formula  symmetry  system  functional  remark  result  experiment
alpha-As2Te3 (4 0 -1) surface  C2/m  -  r2SCAN+rVV10  -  γ_surf 0.28 J m⁻²  -
Ba2TaAs3  Pnma  -  HSE06  -  computed direct band gap 1.46 eV  -
Ac5Mg2AlSi2N10  P2_1/m  -  r2SCAN+rVV10  -  modulus of rigidity 68 GPa; Young's modulus E 175 GPa  -
NdP2  P2_1/c  -  HSE06  4f levels left out  computed electronic band gap 0.00 eV  -
Li2In3GaAs2Te2Se2  P-4m2  -  r2SCAN+rVV10  -  mass per unit volume 4.97 g/cm3; E_hull (compound itself excluded from the hull) 53 meV atom⁻¹; atomisation energy per atom 3.23 eV per atom  -
Sr2Zn3O5  Immm  -  r2SCAN  -  magnetization M 0.00 μ_B/atom  -
Co4Ga3Sn  Im-3m  -  r2SCAN+rVV10  -  enthalpy of formation -0.06 eV per atom  -
La2CuInS5  Cmc2_1  -  r2SCAN+rVV10  -  mass per unit volume 5.35 g/cm3; E_hull (compound itself excluded from the hull) 39 meV atom⁻¹; atomisation energy per atom 5.07 eV per atom  -
CdRh2S4  Fd-3m  -  r2SCAN  -  mass per unit volume 5.58 g/cm3; E_hull (compound itself excluded from the hull) -7 meV atom⁻¹; atomisation energy per atom 4.08 eV per atom  -
NpB2  P6/mmm  -  r2SCAN  -  largest atomic magnetic moment 2.63 μ_B; μ0M 0.97 T; magnitude of the spin polarisation P at the Fermi energy 31 %; ferromagnetic stabilization energy relative to the lowest competing magnetic order 12 meV per magnetic atom  saturation moment per atom 0.1 μB (AlB2 type, approximate, magnetization)
In5Os(BO3)6  P321  -  r2SCAN  -  enthalpy of formation -2.15 eV per atom  -
Ca2Sn2OsO4(SO4)5  P1  -  r2SCANh  -  computed electronic band gap 2.02 eV  -
Ag3NbSe4  P-43m  -  r2SCAN+rVV10  -  V/N 28.8 Å³ per atom  -
Cs2Ag  P-3m1  (01-13) surface  r2SCAN+rVV10  -  work function Φ 1.83 eV  -
Ir3B  P6_3/mmc  -  r2SCAN  -  mass per unit volume 19.63 g/cm3; E_hull (compound itself excluded from the hull) 75 meV atom⁻¹; atomisation energy per atom 6.94 eV per atom; total DOS at the Fermi energy 0.88 per eV per atom  -
Os2Al2Si  I4/mmm  -  r2SCAN  -  magnetization M 0.00 μ_B/atom  -
LaMgAgAs2  P3m1  interstitial H atom (H_i)  the study of a defect (r2SCAN+rVV10, against HSE06's band edges)  -  ΔEf of the defect at midgap under optimal growth conditions for its formation 1.12 eV  -
Zr3Sn2B4  P-3m1  -  r2SCAN, with faces that a learned potential relaxed and DFT didn't  -  energy of formation of a 5 nm nanocrystal based on surface slabs optimised with an ML potential instead of DFT -0.563 eV per atom  -
Tb5Ag2Sb  I4/mcm  -  r2SCAN+rVV10, from the Fermi surface  -  average unscreened plasma frequency 2.24 eV  -
Mg3Zn12AlOF31  Cm  -  r2SCAN+rVV10  -  modulus of rigidity 39 GPa; Young's modulus E 105 GPa  -
In7Te8Cl5  P321  -  r2SCAN+rVV10  -  magnetization M 0.00 μ_B/atom  -
Ni4MnO6  C2/m  -  r2SCAN+U  -  computed electronic band gap 1.32 eV  -
V4Os  P4_2/mmc  -  r2SCAN  -  mass per unit volume 9.72 g/cm3; E_hull (compound itself excluded from the hull) 64 meV atom⁻¹; atomisation energy per atom 5.66 eV per atom; total DOS at the Fermi energy 0.84 per eV per atom  -
CsV14S4  P4/mmm  -  PBEsol  -  B0 97 GPa  -